Simulation summary

gas-phase reaction GaMe2(NMe2) → GaMe(NMe2) + Me by a collision-limit estimate on CCSD(T)//PBE0-D3(BJ) (remark: not checked against measurements) => upper-bound log10 k(p→∞) at 200 °C, with k in s⁻¹ -17.3, upper-bound log10 k(p→∞) at 300 °C, with k in s⁻¹ -11.0, upper-bound log10 k(p→∞) at 400 °C, with k in s⁻¹ -6.6
amorphous SiO₂ with 4.1 OH/nm², band of the rock of CH3 bonded to N (the higher in wavenumber of 2 such; 3 modes per cell) at the reacting site before the step O-H* + O-Hf(NEtMe)3* → (O)2Hf(NEtMe)2* + HNEtMe (earlier: Hf(NEtMe)4 binds at O-H and loses NEtMe as HNEtMe), 1.5 nm² supercell by r2SCAN+rVV10 (remark: not checked against measurements; one small patch, and a learned potential made the glass) => IR intensity per cell with the field normal to the surface 19 km/mol
conversion of [TaO(OH)₃(H₂O)₂] to [Ta(C₃H₇NO₂)(OH)₅] in water with uptake of C₃H₇NO₂ and release of H₂O, ligand, in any protonation state: β-alaninate by ωB97M-V/SMD//B3LYP-D4 with 12 explicit outer waters (remark: not checked against measurements, and ωB97M-V/SMD's mean absolute error on binding constants is 1.8 log units) => log10 equilibrium constant (25 °C) 1.4, standard-state reaction Gibbs free energy (25 °C) -8.0 kJ mol⁻¹
OSG (SiCOH) with one methyl group per Si atom (modeled as Si₂₂C₂₂O₃₃H₆₆), reaction Si-O + HCl → Si-Cl + H-O of one molecule with one Si-O bond, product of attack on Si bonded to 3 O and 1 C at one representative 1.63 Å bond, displacing O bonded to 2 Si at 133° to that bond by r2SCAN+rVV10 (remark: the glass is a bond-switching model) => Bader atomic charge Q of the attacked silicon centre 3.07 e, Bader charge on the leaving O atom -1.47 e, Bader charge of the molecule-derived Cl -0.77 e, Bader charge of the transferred hydrogen 0.64 e
reaction Mo((CH3)3CN)2(N(CH3)2)2* + H* → Mo((CH3)3CN)2(N(CH3)2)* + HN(CH3)2* on Mo(110) precovered with 9.1 H per nm², 1.75 nm² surface supercell by harmonic transition-state theory on optB88-vdW//rev-vdW-DF2 (remark: the same calculation in rev-vdW-DF2 missed its lab check on clean surfaces' barriers; the barrier may be too low, as DFT didn't follow the whole path; DFT didn't follow the whole path; may be too fast, as any rise to the separated fragments isn't counted) => log10 of the forward rate constant in s⁻¹ at 200 °C, per site at unit coverages -1.3, log10 of the forward rate constant in s⁻¹ at 300 °C, per site at unit coverages 1.3, log10 of the forward rate constant in s⁻¹ at 400 °C, per site at unit coverages 3.2
ZnInGaO4 (R3m), Sc on Ga's site, ordered model, neutral, 1e20 defects/cm³, 300 K, relaxation-time approximation by HSE06 (partly with r2SCAN force constants) + T-matrix and Boltzmann transport (remark: the same calculation in r2SCAN missed its lab check; the real, disordered material conducts heat much less well) => frequency below which phonons carry 50% of the heat 1.8 THz, phonon mean-free-path threshold below which 50% of heat conduction occurs 170 nm
β-Si₃N₄, (Si(N)–V(N)) defect complex, q = +1, S = 1/2, 3-fold and 3-fold coordinated N sites with mean Si–N distances of 1.73 and 1.74 Å, approximate C1 symmetry by HSE06 => net spin magnetization summed over all N sites 0.29 electrons, net spin magnetization summed over all Si sites 0.71 electrons
shorted capacitor of monoclinic (P21/c) ZrO2 (001) between Si-ended CoSi2(001) electrodes, 8 cation planes thick, clamped to the polar phase's lattice, twofold axis a along the polar phase's long axis, fluorite-type CoSi2 strained to fit the film, abrupt single-domain model by PBEsol on r2SCAN+rVV10 geometries (remark: not checked against measurements) => magnitude of E⊥ in the film 0.0 MV/cm
the gas-phase dissociative ionization e⁻ + MoSF2 → MoSF⁺ + F + 2 e⁻ by CCSD(T)//ωB97X-D3(BJ) (remark: not checked against measurements; some of this molecule's thresholds have a large triples correction; spin-contaminated) => 0 K thermochemical limit for the reaction 13.75 eV
gas-phase ion-pair formation e⁻ + HfCpF → HfF⁺ + Cp⁻ + e⁻ by B2GP-PLYP-D3(BJ)//ωB97X-D3(BJ) (remark: not checked against measurements) => 0 K thermochemical limit for the reaction 9.71 eV
Cl_O defect in a-In-Ga-O (In/Ga = 1/1), Fermi level at the CB minimum, reservoirs ½Cl₂ and ½O₂ by DD-PBE0 (remark: a learned potential made the glass; not checked against measurements; some of its traps are shallow in r2SCAN, and may ionise in a larger cell) => site-to-site variation (standard deviation) of ΔHf for the defect with charge -1 0.56 eV
Si(100) 2×1 with both atoms of every dimer bearing one H, etch step (*Si)2(*SiH)SiH + Br2(g) → (*Si)(*SiH)SiHBr + *SiBr (Br2 breaking the Si-Si back bond), surface unit cell of 1.18 nm² by ωB97M-V//r2SCAN+rVV10 (remark: not checked against measurements) => binding energy of the reactant on the surface before reaction (negative if bound) -0.21 eV, energy of reaction, separated reactants to product -1.29 eV, reaction energy ΔE = E(product) − E(separated reactants), most favorable site found -1.44 eV
clean Ru(0001), reaction Ru(EtCp)2 → C14H17Ru* + H* (by C-H scission; Ru(EtCp)2 = bis(ethylcyclopentadienyl)ruthenium) at a full inhibitor layer of trimethylamine (bound by NMe3 → C3H8N* + ½ H2; 3.2 per nm²), lateral cell area 1.57 nm², under 10 Pa of gas by transition-state theory on optB88-vdW//r2SCAN+rVV10 (remark: not checked against measurements; an unconfirmed saddle; with estimated vibrations) => Arrhenius activation energy for reaction from the adsorbed state (250 °C) 1.05 eV, log10 of the rate constant from the adsorbed state in s⁻¹ at 250 °C 2.7, log10(k_−1/s⁻¹) for the reverse step at 250 °C 7.0, log10 of the reactive sticking probability at 250 °C -7.5
gas-phase dissociation W(SiMe3)F5⁻ → WF5 + SiMe3⁻ by ωB97M-V//ωB97X-D3(BJ) (remark: not checked against measurements) => dissociation energy (T = 0 K) 3.77 eV
F on O's site in amorphous In-Ga-Zn oxide (In:Ga:Zn = 1:3:2), at an O site originally bonded to Ga at 1.86 Å, Ga at 1.89 Å, In at 2.19 Å, Fermi level at the conduction band minimum, against ½F2 and ½O2 by r2SCAN (remark: a learned potential made the glass; not checked against measurements; one site in one model; in a larger cell the conduction band may take its electrons; includes a lasting rearrangement of the glass) => E_f (q = -1) 0.61 eV
gas-phase dissociative electron attachment e⁻ + SnMe2Et → SnMe2 + C2H5⁻ by r2SCAN-D4//ωB97X-D3(BJ) (remark: not checked against measurements) => 0 K thermochemical limit for the reaction 1.84 eV